Simulation summary

According to r2SCAN+SOC, V3Ru2Rh (P4/mmm) has a magnetic anisotropy constant of -0.20 MJ/m³ and a magnetic anisotropy energy of -0.035 meV per magnetic atom.